We ran DFT (r2SCAN) on an O atom (bonded to 3 Ga; 2.99 Å from the defect) at interstitial H (charge -1; as a hydroxyl; nearest metals Ga at 2.4 Å, Ga at 2.6 Å, Zn at 2.6 Å, Ga at 2.7 Å and Zn at 2.9 Å) in amorphous oxide of Ga and Zn in the atomic ratio 5:1 (remark: not checked against measurements; a learned potential made the glass; metals trap two of the electrons; includes a lasting rearrangement of the glass; without the cell's charged background, about 0.2 eV higher per unit of positive charge; with the core hole its sign may differ) and found that its initial-state O 1s binding-energy shift (relative to its element's mean in the defect-free film) is 0.65 eV and its initial-state O 1s binding-energy shift (relative to the same atom without the defect) is -0.16 eV.
We ran r2SCAN+rVV10 on rescaled rev-vdW-DF2 geometries on diffusion of subsurface F toward the Si-terminated IrSi(011) surface (b < a < c, F coverage 1.3 nm⁻², from the lowest-energy site at 2.15–4.3 Å depth to that at ≤ 2.15 Å) (remark: not checked against measurements; a whole plane shifted sideways, so it may depend on the slab's size) and found that its overall barrier (without zero-point energy) is 0.48 eV.
We ran PBEsol ΔSCF on r2SCAN+rVV10 geometries on a Cl atom (bonded to Si; Cl-Si 2.03 Å; one of 2 alike) of intact adsorbed Si2Cl6 on pristine monoclinic HfO₂(001) (surface concentration Γ = 0.95 nm⁻²) (remark: its lab check passed, but had no case like this; the surface is metastable, as it has a lower form; at best metastable, as a reacted form is lower) and found that its core-level Cl 2p3/2 binding energy (from the vacuum level of the adsorbate-free surface, calibrated to one measured line) is 204.88 eV.
We ran r2SCAN on HSE06 geometries on a F-for-O substitution paired with a vacancy on the Mg sublattice in rock salt magnesium oxide (charge +2, spin 3/2, about C2v symmetry, nucleus: O with 5 Mg at 2.14 to 2.25 Å, with the most spin, mean of 2 alike) (remark: HSE06, which gave the structure, may spread the hole too far) and found that its quadrupole coupling eQVzz/h of ¹⁷O is -10.8 MHz and its net spin on the atom (in its Voronoi cell) is 0.607 electrons.